DFT results

compound; space group; functional; result
Sc3CoC4; Immm; DFT-r2SCAN; "shear modulus 132 GPa; Young's modulus 318 GPa"
B2 CoBe; -; DFT-r2SCAN; bulk modulus 208 GPa
NiV9O15; P-1; r²SCAN+U; volume 10 Å³/atom
Sc4TiN5 (31-2) surface; C2/m; DFT-r2SCAN; surface energy 1.4 J/m2
ilmenite-type TiSnO3; -; HSE06+D3; formation energy -2.4 eV/atom
SrAlSiN3; Cc; DFT-r2SCAN; magnetic moment 0.0 μB/atom
Mg3FeO4; I4/mcm; r²SCAN+U; calculated least direct gap 2.98 eV
HfVTc (211) surface; Imma; DFT-r2SCAN; work function 3.9 eV